DFT results

compound & case & method & remark & result \\
\hline
decomposition of surface-bound Ni(CO)$_3$ to surface-bound Ni(CO)$_2$ and CO on aluminum-terminated Ni$_2$Al$_3$(10-11) & - & RPBE//rev-vdW-DF2 & this method puts whole depositions too far uphill; a bond is so stretched that an adsorbate may be little more than its pieces & reaction energy for separately adsorbed reactants and products -0.78 eV \\
a shorted capacitor of polar (Pca21) HfO2 (001) between Si-ended NiSi2(001) electrodes & 8 cation planes thick, fluorite-type NiSi2 strained to fit the film, abrupt single-domain model, polarization counted from cubic fluorite & RPBE on r2SCAN+rVV10 geometries & not checked against measurements; the electrode is strained by up to 6.7%; an electrode reconstructed & out-of-plane E-field in the film (negative if depolarizing) -0.7 MV/cm \\
theta-aluminum(III) oxide & Si-vacancy pair ($\mathrm{Si_{Al}}$–$\mathrm{V_{O}}$), charge 0, spin 1/2, on the Al site with 4 O at a mean 1.77 Å and the O site with 3 Al at a mean 1.79 Å, about C1 symmetry, nucleus: Si with 3 O at 1.70 to 1.75 Å and 1 Al at 2.45 Å, part of the defect, 3.27 Å from the atom with the most spin & PBEsol on HSE06 geometries & - & net spin within the atom's Voronoi cell 0.164 electrons \\
bimolecular gas-phase exchange MoH(O)$_2$Br + BH$_3$ → MoH$_2$(O)$_2$ + BH$_2$Br & - & collision-limit rate theory on r2SCAN-D4//ωB97X-D3(BJ) & not checked against measurements; no saddle was found, and the real rate may be far lower; the pair may be trapped as a complex & upper-bound log₁₀[k$_∞$(100 °C)/(cm³ molec⁻¹ s⁻¹)] -18.8; upper-bound log₁₀[k$_∞$(200 °C)/(cm³ molec⁻¹ s⁻¹)] -16.8; upper-bound log₁₀[k$_∞$(300 °C)/(cm³ molec⁻¹ s⁻¹)] -15.4; upper-bound log₁₀[k$_∞$(400 °C)/(cm³ molec⁻¹ s⁻¹)] -14.4 \\